Computed values

aqueous reaction of HF with TiF3-NH2 (a model cluster for the oxidised surface of titanium nitride) that breaks the Ti–N bond, 3 further explicit waters, etchant at 1 mol/L, a path on which the metal first binds the new group
functional: B3LYP-D4/C-PCM
remark: this method missed its lab check; the metal has fewer neighbors than in many solids, so may react far more easily than its film; the metal may hold too few waters; ωB97M-V's barriers on metals are below measured ones
Gibbs energy rise at 25 °C (between the two points that set ωB97M-V's barrier): 58.7 kJ/mol

HfO2 (Pca21, no. 29), pair made of a fluorine-on-oxygen substitution and a titanium-on-hafnium substitution, charge 0, spin 1/2, on the O site with 3 Hf at a mean 2.10 Å, about C1 symmetry, nucleus: F with 1 Ti at 2.15 Å and 2 Hf at 2.26 to 2.27 Å, part of the defect, 2.15 Å from the atom with the most spin
functional: r2SCAN on HSE06 geometries
remark: the electron may be partly the host's own
net spin on the atom (in its Voronoi cell): 0.016 electrons

AlN(10-10) fully terminated with NH2 on the top Al atoms and H on the top N atoms, one per atom, recoil ejection of NH2 from the surface, kick along the outward normal to the group NH2 as a whole, which has 1 N-Al bond to the surface and whose N lies 0.77 Å below the highest atom, 0.93 nm² cell at 0 K, one trajectory after a recoil of 5.448 eV
functional: r2SCAN molecular dynamics
greatest force pulling the NH2 back: 3.30 eV/Å
rise of the NH2 at the greatest force: 0.53 Å
angle of its flight from the normal (as the NH2 comes clear): 18 degrees
kinetic energy of its lateral motion (as the NH2 comes clear): 0.05 eV
kinetic energy of its rotation and vibration (as the NH2 comes clear): 0.05 eV
kinetic energy of the slab (as the NH2 comes clear): 0.31 eV

amorphous SiO2 surface carrying 4.1 × 10¹⁴ OH/cm², band of the O-H stretch of OH bonded to Si (2 modes per cell) at the reacting site before the step O-H* + SiMe3(NC4H8) → O-SiMe2(NC4H8)* + CH4, 1.5 nm² cell
functional: rev-vdW-DF2
remark: such values missed their lab check in r2SCAN+rVV10; one small patch, and a learned potential made the glass
harmonic wavenumber (intensity-weighted mean): 3717 cm-1

amorphous In-Zn oxide (In:Zn = 1:3), O atom (of a hydroxyl; neighbours Zn at 2.03 Å (which has 4 O), Zn at 2.11 Å (3 O), Zn at 2.16 Å (4 O); H at 0.969 Å; 0.97 Å from the defect) at interstitial H (charge -1; as a hydroxyl; nearest metals Zn at 2.4 Å, Zn at 2.4 Å, Zn at 2.7 Å, Zn at 2.8 Å and Zn at 2.9 Å)
functional: LAK on r2SCAN geometries
remark: such values missed their lab check; a learned potential made the glass; it may ionize in a larger cell; metals trap two of the electrons, and in HSE06 such forms are almost never as stable as charge +1; includes a lasting rearrangement of the glass
quadrupole coupling C_Q of ¹⁷O: -7.30 MHz
field-gradient asymmetry η: 0.48

bare Ru(0001), band of the C-C stretch of CH bonded to two C and Co (mixed with the bend of CH bonded to two C and Co; the higher in wavenumber of 2 such; 2 modes per cell) at the reacting site after the step CoCp(CO)2 → Co(C5H5)(CO)* + CO*, 1.0 nm² cell
functional: PBEsol
remark: such values missed their lab check in r2SCAN+rVV10; the product may have lower forms
harmonic wavenumber (intensity-weighted mean): 1351 cm-1

the reaction O2* → 2 O* on Rh(100)
functional: rev-vdW-DF2
remark: not checked against measurements
reaction energy (each species adsorbed separately): -2.43 eV

ordered Hf0.5Zr0.5O2 (Pc, no. 7), rhodium-on-hafnium substitution, net spin 2 μB at charge +1 and 1 μB at charge 0
functional: DD-r2SCAN
remark: the host also self-traps holes; such barriers missed their lab check, and real ones can be far lower
Marcus capture barrier (hole capture at charge 0): 0.05 eV

interstitial hydrogen in amorphous indium titanium oxide (In:Ti = 5:1), 155-atom sample no. 1
functional: DD-PBE0 + transition-state theory with r2SCAN prefactors
remark: a learned potential made the glass; the activation energy is too high, to judge by measurements on In-Ga-Zn oxides; the highest saddle's energy is only estimated
activation energy of the defect's diffusivity (charge +1, 100 to 400 °C): 1.33 eV
log10 of the diffusivity's Arrhenius prefactor in cm²/s (charge +1, 100 to 400 °C): -0.9

near-interface N dangling bond back-bonded to two Si for Si3N4 on polar GaN faces, 1.8 Å into the amorphous Si3N4 from interface 2, the N face, (000-1), of GaN against Si3N4, total charge 0, reaction: N• + H2 → N-H + H
functional: HSE06
remark: one path at one site in one model; an end point may not be fully relaxed; not checked against measurements
reaction energy from separated reactants to separated products: -0.22 eV

amorphous ZrSiO4 network, reaction Zr-O + NH3 → Zr-NH2 + H-O of one molecule with one Zr-O bond, at one 2.24 Å bond picked as typical, with the attacked Zr bonded to 6 O, and the leaving O to 1 Si and 2 Zr at angles of 106° and 129° to the bond, with the molecule beside it, before it reacts
functional: r2SCAN+rVV10
remark: a learned potential made the glass; other bonds change too
Bader charge of the attacked Zr: 2.65 e
Bader charge of the leaving O: -1.52 e
Bader charge of the molecule's N: -1.23 e
Bader charge of the transferred H: 0.44 e

(111)-oriented nickel with a clean surface, etch step ClF3(g) → Cl (on 3 Ni) + 3 F (each on 3 Ni) (ClF3 breaking its Cl-F bond), 0.83 nm² cell
functional: rev-vdW-DF2//r2SCAN+rVV10
remark: not checked against measurements
reaction energy (from the separated reactants to the product): -8.22 eV